First-principles data

formula & method & remark & result \\
\hline
dissociation of adsorbed CHCHC into adsorbed CCHC and H on Rh(111) & harmonic transition-state theory on optB88-vdW//rev-vdW-DF2 & the same calculation in rev-vdW-DF2 missed its lab check on barriers & log10 k$_{fwd}$ (s⁻¹) at 200 °C 5.5; log10 k$_{fwd}$ (s⁻¹) at 300 °C 6.8; log10 k$_{fwd}$ (s⁻¹) at 400 °C 7.8; log10 of the site-normalized backward rate constant in s⁻¹ at unit coverages, 300 °C 8.6 \\
the reaction CH2CHCH2* → CH2CHCH* + H* on Ru(0001) & harmonic transition-state theory on r²SCAN+rVV10//rev-vdW-DF2 & the same calculation in rev-vdW-DF2 missed its lab check on barriers & log10 k$_{fwd}$ (s⁻¹) at 200 °C 11.1; log10 k$_{fwd}$ (s⁻¹) at 300 °C 11.4; log10 k$_{fwd}$ (s⁻¹) at 400 °C 11.7; log10 of the site-normalized backward rate constant in s⁻¹ at unit coverages, 300 °C 7.3 \\
CCCHCHCC* → CHCHCC* + C2* on Mo(321) & harmonic transition-state theory on rev-vdW-DF2 & this method missed its lab check on barriers & log10 k$_{fwd}$ (s⁻¹) at 200 °C 4.2; log10 k$_{fwd}$ (s⁻¹) at 300 °C 5.8; log10 k$_{fwd}$ (s⁻¹) at 400 °C 6.9; log10 of the site-normalized backward rate constant in s⁻¹ at unit coverages, 300 °C 1.0 \\
the reaction CH2C(O)CHC(O)O* → CH2C(CH)O* + CO2* on Cu(111) & harmonic transition-state theory on r²SCAN+rVV10//rev-vdW-DF2 & the same calculation in rev-vdW-DF2 missed its lab check on barriers & log10 k$_{fwd}$ (s⁻¹) at 200 °C 1.3; log10 k$_{fwd}$ (s⁻¹) at 300 °C 3.6; log10 k$_{fwd}$ (s⁻¹) at 400 °C 5.3; log10 of the site-normalized backward rate constant in s⁻¹ at unit coverages, 300 °C 8.9 \\
the reaction MoO(OH)Cl2* → MoOCl2* + OH* on Si-terminated Mo3Si(110) & harmonic transition-state theory on optB88-vdW//rev-vdW-DF2 & the same calculation in rev-vdW-DF2 missed its lab check on barriers & log10 k$_{fwd}$ (s⁻¹) at 200 °C 9.0; log10 k$_{fwd}$ (s⁻¹) at 300 °C 9.8; log10 k$_{fwd}$ (s⁻¹) at 400 °C 10.3; log10 of the site-normalized backward rate constant in s⁻¹ at unit coverages, 300 °C 8.4 \\
reaction Cu(C2H4)* → Cu* + C2H4* on Al-terminated θ-CuAl2(001) & harmonic transition-state theory on rev-vdW-DF2 & this method missed its lab check on barriers & log10 k$_{fwd}$ (s⁻¹) at 200 °C 10.2; log10 k$_{fwd}$ (s⁻¹) at 300 °C 10.4; log10 k$_{fwd}$ (s⁻¹) at 400 °C 10.6 \\
the reaction Ti(CH3CH(CH3)O)3(CH3C(CH3)O)* → Ti(CH3CH(CH3)O)3* + CH3C(CH3)O* on Al-terminated γ-TiAl(110) & harmonic transition-state theory on optB88-vdW//rev-vdW-DF2 & the same calculation in rev-vdW-DF2 missed its lab check on barriers; the barrier may be too low, as DFT didn't follow the whole path & log10 k$_{fwd}$ (s⁻¹) at 200 °C 2.1; log10 k$_{fwd}$ (s⁻¹) at 300 °C 4.1; log10 k$_{fwd}$ (s⁻¹) at 400 °C 5.5; log10 of the site-normalized backward rate constant in s⁻¹ at unit coverages, 300 °C 2.9 \\
reaction CH$_2$C(CH)CH* → CH$_2$CCH* + CH* on Ru/Si-terminated CsCl-type RuSi(110) & harmonic transition-state theory on optB88-vdW//rev-vdW-DF2 & the same calculation in rev-vdW-DF2 missed its lab check on barriers & log10 k$_{fwd}$ (s⁻¹) at 200 °C 2.4; log10 k$_{fwd}$ (s⁻¹) at 300 °C 4.3; log10 k$_{fwd}$ (s⁻¹) at 400 °C 5.7; log10 of the site-normalized backward rate constant in s⁻¹ at unit coverages, 300 °C 4.9 \\
dissociation of adsorbed CH$_3$C(O)CC(CH$_2$)O into adsorbed CH$_3$C(O)CC(CH)O and H on Ir(211) & harmonic transition-state theory on rev-vdW-DF2 & this method missed its lab check on barriers & log10 k$_{fwd}$ (s⁻¹) at 200 °C 7.4; log10 k$_{fwd}$ (s⁻¹) at 300 °C 8.3; log10 k$_{fwd}$ (s⁻¹) at 400 °C 9.0; log10 of the site-normalized backward rate constant in s⁻¹ at unit coverages, 300 °C 4.9 \\